Crystal & Symmetry & System & Functional & Remark & Result \\
\hline
O interstitial in amorphous In-Ga-Zn-O (In:Ga:Zn = 2:1:2) & - & at a site where it rests at charge 0 as a peroxide ion, with O bonded to Zn at 1.99 Å, Zn at 2.05 Å, and O bonded to Ga at 2.10 Å, In at 2.24 Å, Zn at 2.25 Å & DFT (r2SCAN) & a learned potential made the glass; not checked against measurements, and a related check on crystals missed; a single hole may be bound too weakly; one site in one model & (2-/1-) charge transition level below the CBM 0.81 eV; (2-/1-) charge transition level above the VBM 0.30 eV \\
hydroxylated m-ZrO2(-111) at a bridging OH coverage of 4.5 nm⁻² & - & surface O atom (bonded to 3 Zr, and to Zr of the adsorbate; 0.8 Å below the adsorbate-free surface's top heavy atom) beside intact adsorbed Zr(NEtMe)4, coverage 0.75 per nm² & r2SCAN+rVV10 & a bond of the surface opens & min. O-Zr bond distance 2.19 Å; max. O-Zr bond distance 2.31 Å; substrate–adsorbate bond distance d(O–Zr) 2.28 Å \\
amorphous phase of In-Ga-Zn-O with 1:4:1 cation stoichiometry & - & O atom (of a hydroxyl; neighbours Ga at 2.08 Å (which has 5 O), In at 2.18 Å (5 O), In at 2.38 Å (6 O); H at 0.989 Å; 0.99 Å from the defect) at interstitial H (charge +1; as a hydroxyl; nearest metals Ga at 2.4 Å, Zn at 2.5 Å, In at 2.6 Å, In at 2.8 Å and Zn at 3.4 Å) & LAK ΔSCF on r2SCAN geometries & a learned potential made the glass; without the cell's charged background, about 0.2 eV higher per unit of positive charge & O 1s chemical shift in binding energy, referenced to the average of all O sites in the defect-free film 1.74 eV \\
indium zinc oxide (amorphous, 1 In per 5 Zn) & - & Zn atom (neighbours O at 1.85, 1.97, 2.05 and 2.29 Å; nearest metal Zn at 2.67 Å; 2.03 Å from the defect) at an O vacancy (charge +2; the missing O was bonded to 4 Zn; nearest metals Zn at 1.9 Å, Zn at 2.0 Å, Zn at 2.1 Å, Zn at 2.9 Å and Zn at 3.3 Å) & HSE06 ΔSCF on r2SCAN geometries & not checked against measurements; a learned potential made the glass; without the cell's charged background, about 0.2 eV higher per unit of positive charge & Zn 2p chemical shift in binding energy, referenced to the average of all Zn sites in the defect-free film 0.48 eV \\
gas-phase dissociative ionization e⁻ + MoO2H(iPr-amd) → Mo(O)H(iPr-amd) + O⁺ + 2 e⁻ & - & iPr-amd: N,N'-diisopropylacetamidinato & r2SCAN-D4//ωB97X-D3(BJ) & not checked against measurements; a ground state's spin is unsure & Eth (thermochemical, 0 K) 20.27 eV \\
Ga3AlP4 & P-43m & interstitial Co, an ordered alloy & DFT (r2SCAN) & - & shortest Co–Ga bond length, q = +1 2.47 Å \\
outward diffusive transport of O at the mixed Si–Ti termination of Ti5Si3(0001) & - & 2.1 O atoms/nm², from its most stable site 2.15 to 4.3 Å deep to that up to 2.15 Å deep & BEEF-vdW on rescaled rev-vdW-DF2 geometries & not checked against measurements & ZPE-uncorrected overall barrier 2.66 eV \\
hydroxylated m-HfO2(-111) with 2.3 terminal OH, 2.3 bridging OH and 2.3 H2O per nm² & - & N atom (bonded to 2 C and Hf, and to Hf of the surface) of intact adsorbed Hf(NMe2)4, coverage 0.76 per nm² & PBEsol ΔSCF on r2SCAN+rVV10 geometries & not checked against measurements; at best metastable, as a reacted form is lower; a bond of the surface opens & shift of the nitrogen 1s binding energy from that of nitrogen bonded to 2 C and one Hf in tetrakis(dimethylamino)hafnium vapour -0.06 eV \\
4H-SiC & - & titanium substitutional on silicon adjacent to silicon on the carbon site (Ti(Si)–Si(C)), 4H polytype, charge +1, spin 1/2, on the quasi-cubic site of C and the quasi-cubic site of Si, about C3v symmetry, nucleus: Si with 4 C at 1.88 to 2.00 Å, 6.66 Å from the atom with the most spin & DD-PBE0 on HSE06 geometries & the isotropic part lacks core polarization & isotropic ²⁹Si hyperfine parameter A_iso -16.4 MHz; anisotropic HF interaction constant b for ²⁹Si (defined by A∥ = a + 2b) -2.71 MHz \\
otherwise H-saturated Si(110) surface & - & band of the rock of SiH2 bonded to Ge and Si (mixed with the rock of SiH3 bonded to Si; one mode per cell) at the reacting site after the step Si2H6(g) → Si2H5* + H* (at two bonded surface atoms (bare Si and bare Ge)), 1.3 nm² cell & rev-vdW-DF2 & the product may have lower forms; less sure, as it couples to atoms that were held & vibrational frequency in the harmonic approximation 313 cm⁻¹ \\
adsorbate-free W(110) surface & - & ordered monolayer of the carboxylic acid C8H8O2 (R-COOH → RCOO* + ½ H2, R = benzyl) & BEEF-vdW on rev-vdW-DF2 geometries & not checked against measurements; a small difference, which magnifies errors; at one density or more, a carboxylate has bent over, and binds through its carbon too & ΔE_rxn per additional molecule for a coverage change from 4.04 to 4.72 nm⁻² (exothermic if negative) -1.8 eV \\
F-43m GaP with [C_P] = 1.5×10²¹ cm⁻³ (6.25% of P sites) & - & periodic array of neutral dopants, at the undoped r2SCAN lattice, no spin-orbit coupling & HSE06 on r2SCAN geometries & this method missed its lab check & theoretical change in Eg with doping (host-like valence edge to host-like conduction edge) -0.038 eV \\
As2Se3 & C2/m & Au on As's site, on the 4i site with 3 Se neighbours at a mean 2.47 Å, with the pure elements as reservoirs & rev-vdW-DF2 with HSE06 band edges & a lower state may be missing; not checked against measurements & E_form (EF at midgap) 1.09 eV; energetically most favorable charge state, Fermi level halfway between VBM and CBM -2 e \\
amorphous SiBCN with 8% H (modelled as Si28B24N54C8H10) & - & reaction Si-C + CH3OH → Si-OCH3 + H-C of one molecule with one Si-C bond, at one 1.77 Å bond picked for a low product, with the attacked Si bonded to 2 N and 1 C, and the leaving C to 1 B and 2 Si at angles of 110° and 117° to the bond & PBE0-D3(BJ) on r2SCAN+rVV10 geometries & the glass is a bond-switching model; this glass's gap and easiest reactions may be those of defects & theoretical E_LUMO − E_HOMO at Γ for the starting cell without the molecule 4.09 eV \\
the sublimation Hf2(C6H15NSi)2(NMe2)4(s) → Hf2(C6H15NSi)2(NMe2)4(g) (C6H15NSi has SMILES CC(C)(C)[Si](C)(C)[N-2]) & - & molecular crystal, space group P21/c, 2 formula units per primitive cell & rev-vdW-DF2 & this method missed its lab check on differences between like compounds; this functional's sublimation energies depend on the pseudopotentials & ΔH_subl at T = 298 K 151.8 kJ/mol \\
amorphous phase of In-Ga-Zn-O with 2:1:1 cation stoichiometry & - & In atom (bonded to 6 O; 3.44 Å from the defect) at an O vacancy holding two H (charge +2; as one H on metal and a hydroxyl; the missing O was bonded to 1 In, 2 Ga and 1 Zn; nearest metals Ga at 1.7 Å, Zn at 2.0 Å, In at 2.2 Å, Ga at 2.9 Å and In at 3.8 Å) & LAK on r2SCAN geometries & such values missed their lab check, which had only other elements; a learned potential made the glass & ¹¹⁵In quadrupolar coupling constant C_Q 195 MHz \\
the reaction Ir(C2H4)(Cp)* → Ir(Cp)* + C2H4* on Ir(100) & - & - & harmonic transition-state theory on optB88-vdW//rev-vdW-DF2 & the same calculation in rev-vdW-DF2 missed its lab check on barriers; close to its periodic image, so may depend on the cell's size & log₁₀(k_−1/s⁻¹), reverse step, per site with θ = 1 for each reacting adsorbate, T = 300 °C -0.6 \\
cubic BN & - & chromium substitutional on boron (Cr(B)), net spin 3 μB at charge 0 and 4 μB at charge -1 & HISS & such values missed their lab check & Franck–Condon shift dFC in charge state 0, from the geometry of charge state -1 0.62 eV; Huang–Rhys factor S for relaxation in charge state 0 from the geometry of charge state -1 8.2; effective phonon energy at charge 0, 0/-1 configuration coordinate 65 meV; Franck–Condon shift dFC in charge state -1, from the geometry of charge state 0 0.61 eV; Huang–Rhys factor S for relaxation in charge state -1 from the geometry of charge state 0 8.0; effective phonon energy at charge -1, 0/-1 configuration coordinate 65 meV \\
H diffusion along the coincidence interface of Ru(0001) with TiN(001) & - & matched at 16:11 surface cells, rotated by 4.3°, TiN strained by 3.1% and -0.2% & DFT-PBEsol & the same calculation in r2SCAN missed its lab check; an idealized interface & relative stability of substitutional H (energy above the lowest-energy H state there) 0.18 eV; energy of H in the interstitial position above its ground-state configuration there 0.00 eV \\
cubic Y2O3 & Ia-3, #206 & zirconium substitutional on yttrium adjacent to an aluminum substitutional on yttrium (Zr(Y)–Al(Y)), charge 0, spin 1/2, on the Y site with 6 O at a mean 2.28 Å and the Y site with 6 O at a mean 2.28 Å, about C1 symmetry, nucleus: Y with 6 O at 2.26 to 2.34 Å, 3.85 Å from the atom with the most spin & PBEsol on HSE06 geometries & - & local spin population from Voronoi analysis 0.086 electrons \\
reaction MoO2(acac)2(g) + 2 Si2H6(g) → Mo(s) + 2 CH3C(O)CHCCH2(g) + 4 SiO(g) + 7 H2(g) & - & acac: acetylacetonate & optB88-vdW//rev-vdW-DF2 & this method missed its lab check, putting depositions too far uphill & reaction energy from total electronic energies 9.31 eV; Gibbs free energy of reaction at 200 °C and 1 bar partial pressure of each gas 1.87 eV; Gibbs free energy of reaction at 300 °C and 1 bar partial pressure of each gas 0.49 eV; Gibbs free energy of reaction at 400 °C and 1 bar partial pressure of each gas -0.88 eV \\
bare (0001)-oriented β-Si3N4 surface & - & Si atom (in C8H21N2Si; bonded to H and 2 N, and to N of the surface) of reacted SiH2(NEt2)2 (split into C8H21N2Si (on N and Si) and H (on Si)), coverage 0.67 per nm² & PBEsol ΔSCF on r2SCAN+rVV10 geometries & not checked against measurements; the surface is metastable, as it has a lower form; other products may be lower & Si 2p3/2 XPS binding-energy shift referenced to Si bonded to 2 H and 2 N in gaseous H2Si[N(C2H5)2]2 1.36 eV \\
cubic Mo3Si & Pm-3n, #223 & Rh impurity, rich limits set by the pure elements or spontaneous vacancies, ignoring other compounds & optB86b-vdW on r2SCAN geometries & the same calculation in r2SCAN missed its lab check; this route is in doubt & Q (V_Mo mechanism, equilibrium, Mo-rich, from the most stable site) 4.91 eV; Si-rich equilibrium activation enthalpy of diffusion via V_Mo, with its most stable site as the zero of energy 3.79 eV \\
adsorbate-free Al(111) surface & - & ordered monolayer of the phosphonic acid C18H39O3P (R-PO(OH)2 → RPO3* + H2, R = octadecyl), 3.63 molecules per nm², 1 per cell & BEEF-vdW on rev-vdW-DF2 geometries & not checked against measurements; a thicker slab binds a little more weakly & energy change per molecule on reaction of the gas with the uncoated surface (negative if energy is released) -4.32 eV \\